First-principles data

amorphous InGaZnO4 (cooled at 270 K/ps), Zn atom (bonded to 3 O; to 4 O without the defect; 2.37 Å from the defect) at an O vacancy (charge +2; the missing O was bonded to 1 Ga and 2 Zn; nearest metals Zn at 2.2 Å, Zn at 2.4 Å, Ga at 2.5 Å, Ga at 2.7 Å and Ga at 2.7 Å) | r2SCAN (remark: such values missed their lab check; a learned potential made the glass; includes a lasting rearrangement of the glass) | ⁶⁷Zn quadrupole coupling C_Q (eQV_zz/h) 56.9 MHz | EFG asymmetry parameter η 0.13
interstitial O in amorphous In-Ga-Zn oxide (In:Ga:Zn = 3:1:1), at a site where it rests at charge 0 as a peroxide ion, with O bonded to Ga at 1.97 Å, In at 2.19 Å, and O bonded to Zn at 2.01 Å, In at 2.20 Å, Fermi level at the conduction band minimum, against ½O2 | HSE06 (relaxed in HSE06) (remark: a learned potential made the glass; not checked against measurements, and a related check on crystals missed; one site in one model; a lower form of another sort isn't counted) | formation energy at charge -1 1.16 eV
h-BN, V_{B}-Hᵢ pair, at the measured lattice, charge 0, spin 1, about C2v symmetry, nucleus: B with 3 N at 1.40 to 1.45 Å, 1.4 Å from the atom with the most spin, mean of 2 alike, the lower in isotropic coupling's size of 2 such | PBEsol on HSE06 geometries | ¹¹B Fermi contact term A_iso -4.47 MHz | A_dip(¹¹B) (A∥ = A_iso + 2A_dip) 3.13 MHz | boron-11 quadrupole coupling constant (QCC) 3.18 MHz | Voronoi spin population of the atom 0.009 electrons
Mo(110) (clean surface), reaction MoCl5 → MoCl4* + Cl* at a full inhibitor layer of (dimethylamino)trimethylsilane (bound by SiMe3(NMe2) → SiC5H14N* + ½ H2; 2.0 per nm²), 1.54 nm² cell | rev-vdW-DF2//r2SCAN+rVV10 (remark: not checked against measurements; from a constrained structure, not a true saddle; the inhibitors move aside, over an unknown barrier) | ETS relative to the separated reactants -5.70 eV
organosilicate glass (SiCOH) with two methyl groups to three Si (modelled as Si27C18O45H54), reaction Si-CH3 + CH3OH → Si-OCH3 + CH4 of one molecule with one Si-CH3 bond, at one 1.84 Å bond picked for a low transition state and for a low product, with the attacked Si bonded to 3 O and 1 C, and the leaving C to 3 H and 1 Si at angles of 109°, 112° and 112° to the bond | r2SCAN on r2SCAN+rVV10 geometries (remark: the same calculation in r2SCAN+rVV10 missed its lab check on reaction energies; the glass is a bond-switching model) | reaction energy ΔE (from the isolated molecule and bare glass, byproduct released as gas, negative if favorable) -1.34 eV
anatase TiO2 with 1 Pb for Ti and 1 O vacancy in 12 formula units, lowest arrangement found, stress-free | HSE06 on r2SCAN+rVV10 geometries (remark: the same calculation in r2SCAN+rVV10 missed its lab check; the rutile cell is partly reconstructed; the rutile cell can't hold a distortion that may lower it; the anatase cell is partly reconstructed; these methods wrongly put other TiO2 phases below rutile) | energy with the rutile phase taken as zero -129.6 meV per formula unit
gas-phase dissociation La(OMe)3 → La(OMe)2 + OCH3 | ωB97M-V//ωB97X-D3(BJ) (remark: not checked against measurements) | 0 K bond dissociation energy 4.66 eV
amorphous SiO2 with 4.1 OH per nm², reaction O-H* + Si(OMe)4 → O-Si(OMe)3* + MeOH (first ligand exchange), 1.45 nm² cell | ωB97M-V//r2SCAN+rVV10 with a CCSD(T) cluster correction (remark: r2SCAN+rVV10 missed its lab check on barriers; a higher saddle may lie on the way; one patch of a glass that a learned potential made) | energy barrier measured from the adsorbed state 1.52 eV | ETS relative to separated reactants 0.24 eV | energy barrier of the reverse surface reaction, from adsorbed products 1.14 eV
amorphous phase of In-Ga-Zn-O with 5:1:3 cation stoichiometry, Zn atom (bonded to 5 O; to 4 O without the defect; 3.24 Å from the defect) at an O vacancy (charge 0; the missing O was bonded to 4 In; nearest metals In at 1.7 Å, In at 1.9 Å, In at 2.1 Å, In at 2.6 Å and Zn at 3.2 Å) | HSE06 on r2SCAN geometries (remark: such values missed their lab check; a learned potential made the glass; it may ionize in a larger cell) | ⁶⁷Zn quadrupole coupling C_Q (eQV_zz/h) 8.6 MHz
beta-Ga2O3 [C2/m], C on O's site next to a vacancy of O, in its lowest form at each charge | HSE06 (remark: not checked against measurements) | minimum principal component of the elastic dipole tensor, charge state -2, Fermi level at the valence band maximum (positive for expansion) 2.7 eV | elastic dipole P_mid (intermediate eigenvalue, positive for outward expansion of the crystal), charge -2, EF = VBM 10.8 eV | maximum principal elastic dipole, charge -2, EF − E_VBM = 0 (positive for expansion) 15.0 eV
amorphous phase of In-Ga-Zn-O with 2:1:2 cation stoichiometry, In atom (bonded to 5 O; 2.68 Å from the defect) at interstitial H (charge -1; as a hydroxyl; nearest metals Zn at 2.6 Å, In at 2.7 Å, In at 2.7 Å, In at 2.8 Å and Zn at 3.0 Å) | r2SCAN (remark: such values missed their lab check, which had only other elements; a learned potential made the glass; metals trap two of the electrons, and in HSE06 such forms are almost never as stable as charge +1; includes a lasting rearrangement of the glass) | QCC C_Q for In-115 -194 MHz | EFG asymmetry parameter η 0.39
amorphous quaternary In-Ga-Sn-O oxide, In:Ga:Sn = 1:1:1 by atom count | HSE06 (remark: a learned potential made the glass; not checked against measurements; this method's gaps are too narrow, to judge by measurements on In-Ga-Zn oxides; larger cells give narrower gaps) | calculated Eg with tail states 2.48 eV
Pca2_1 ZrO₂:Si with 3.12% Si on the cation sublattice and 1.56% uncompensated O vacancies on the O sublattice, stress-free, one quasi-random Zr31SiO63 cell, uniform polarization reversal through the tetragonal structure | r2SCAN+rVV10 (remark: not checked against measurements) | barrier height for polarization switching 22.8 meV per formula unit | end-point energy difference of the switching path (final minus initial) at fixed dopant arrangement 13.2 meV per formula unit | c-axis spontaneous polarization, half the polarization change on switching 49.6 μC cm⁻²
wurtzite ZnO, Pt_{Zn} center, charge +2, spin 1, about C3v symmetry, nucleus: Zn with 4 O at 1.92 to 2.07 Å, 3.04 Å from the atom with the most spin, mean of 3 alike | PBEsol on HSE06 geometries (remark: the ground state is unsure) | zinc-67 nuclear quadrupole coupling constant (NQCC) 29.2 MHz | Voronoi spin population of the atom 0.001 electrons
AuAl₂ [Fm3̄m], substitutional O (O_Al) in the off-centre configuration | RPBE (remark: not checked against measurements; a host atom left its site as it relaxed) | relative formation energy of O (most stable site = 0) under extreme Au-rich conditions, at which a native defect forms at no energy cost 0.91 eV | relative formation energy of O (most stable site = 0) under extreme Al-rich conditions, at which a native defect forms at no energy cost 2.29 eV | formation energy above that of the most favorable O site, for chemical potentials at the middle of their allowed range 1.29 eV
reaction NiCp(NO)(g) + 2 SiH4(g) → NiSi2(s) + 1/3 CpH(g) + 2/3 C2H2(g) + HCN(g) + CO(g) + 13/3 H2(g) | r2SCAN+rVV10//rev-vdW-DF2 (remark: this method missed its lab check, putting depositions too far uphill) | electronic contribution to the reaction energy 0.36 eV | Gibbs free energy of reaction at 200 °C and 1 bar partial pressure of each gas -2.72 eV | Gibbs free energy of reaction at 300 °C and 1 bar partial pressure of each gas -3.28 eV | Gibbs free energy of reaction at 400 °C and 1 bar partial pressure of each gas -3.86 eV
the gas-phase dissociation SnF(OH)3⁺ → SnF(OH)2 + OH⁺ | ωB97M-V//ωB97X-D3(BJ) (remark: not checked against measurements) | E_diss at 0 K 5.57 eV
OH-terminated amorphous HfO₂ (6.7 OH nm⁻²), reaction C3H7Cl2Si* + H* → C3H8 + Cl2Si* at a full inhibitor layer of trichloro(propyl)silane (bound by Si(nPr)Cl3 + H* → SiC3H7Cl2* + HCl; 2.5 per nm²), 1.19 nm² cell | ωB97M-V//r2SCAN+rVV10 (remark: r2SCAN+rVV10 missed its lab check on layers' densities and losses; a lower path may exist; one patch of a glass that a learned potential made) | activation energy Ea 2.52 eV
beta-Si₃N₄, P_{Si} center, charge 0, spin 1/2, about C1 symmetry, nucleus: Si with 4 N at 1.72 to 1.74 Å, 3.15 Å from the atom with the most spin | HSE06 (remark: this charge is never the stable one; the isotropic part lacks core polarization) | isotropic hyperfine constant a(²⁹Si) -130 MHz | b(²⁹Si) (A∥ = a + 2b) -8.11 MHz
clean TiN(100) surface, reaction thiophene → C4H4S* (with its ring open), 1.16 nm² cell | r2SCAN+rVV10 | C–S separation at the saddle point for the bond that breaks 2.47 Å | lower bound on ν_imag of the transition state 344 cm^-1
gas-phase dissociative electron attachment e⁻ + Ti(OMe) → Ti + OCH3⁻ | ωB97M-V//ωB97X-D3(BJ) (remark: not checked against measurements; a ground state's spin is unsure) | 0 K thermochemical limit for the reaction 2.33 eV
antipolar orthorhombic (Pbca) Hf₀.₅Zr₀.₅O₂ doped with 9.38 cat.% Ni, charge-compensated by oxygen vacancies on 4.69% of the O sites, stress-free, one quasi-random Zr15Hf14Ni3O61 cell | r2SCAN (remark: not checked against measurements; an electronic state is unsure) | pseudocubic short-axis length 5.034 Å | intermediate pseudocubic lattice constant 5.096 Å | maximum pseudocubic lattice parameter 5.202 Å
S on the W site at the (114)[11̄0] symmetric tilt grain boundary in C11b WSi₂, one solute atom per 0.82 nm² | r2SCAN (remark: not checked against measurements; the solute relaxes over 1 Å off that site) | min E_seg vs. substitutional solute in bulk WSi₂ (E_seg < 0: segregation favored) -2.27 eV
C-type Y₂O₃, V_{O} center, net spin 0 μB at charge 0 and 1 μB at charge -1 | DD-r2SCAN | (1−/0) CTL above the VBM 6.10 eV | (1−/0) CTL below the CBM 0.71 eV